PBEsol ΔSCF on r2SCAN+rVV10 geometries run on clean Ge(100)-p(2×2) surface with asymmetric dimers, surface Ge atom (bonded to 3 Ge, and to C of the adsorbate; 0.6 Å below the adsorbate-free surface's top heavy atom; one of 2 alike) beside intact adsorbed Ru(EtCp)2, adsorbed at an areal density of 0.78/nm² (remark: its lab check passed, but had no case like this; partly dissociated, with a bond stretched by over 18%; a 3p hole stands in for the 3d one) finished: Ge 3d5/2 binding energy (referenced to the vacuum level of the adsorbate-free surface, calibrated to one measured line) = 33.79 eV, Ge 3d5/2 core-level shift with respect to the substrate line = -0.03 eV
r2SCAN ΔSCF on r2SCAN+rVV10 geometries run on Si0.5Ge0.5(100) passivated with OH on the Si end and H on the Ge end of every dimer, switching sides from one dimer to the next in the row, surface Ge atom (bonded to O, 2 Si and Ge; 3.0 Å below the adsorbate-free surface's top heavy atom) beside intact adsorbed RuO4, adsorbed at an areal density of 0.82/nm² (remark: its lab check passed, but had no case like this; one random arrangement of the alloy; a 3p hole stands in for the 3d one; at best metastable, as a reacted form is lower; a bond of the surface opens) finished: Ge 3d5/2 binding energy (referenced to the vacuum level of the adsorbate-free surface, calibrated to one measured line) = 34.27 eV, Ge 3d5/2 core-level shift with respect to the substrate line = 0.96 eV, Ge 3d5/2 BE shift from the substrate line (initial-state part only) = 0.82 eV, relaxation contribution to the Ge 3d5/2 chemical shift with respect to the substrate peak = 0.14 eV
HSE06 ΔSCF on r2SCAN+rVV10 geometries run on OH-terminated amorphous HfO2 (6.7 OH nm⁻²), Ge atom (bonded to 4 Cl, and to 2 O of the surface) of intact adsorbed GeCl4, adsorbed at an areal density of 0.84/nm² (remark: its lab check passed, but had no case like this; one small patch, and a learned potential made the glass; a 3p hole stands in for the 3d one; at best metastable, as a reacted form is lower) finished: Ge 3d5/2 binding energy (referenced to the vacuum level of the adsorbate-free surface, calibrated to one measured line) = 36.68 eV